Q: What does r²SCAN give for hexagonal Lu₅Si₃C (213̄1) [P6₃/mcm, hexagonal] (remark: perhaps lowered by a distortion)?
A: The surface energy is 1.4 J/m².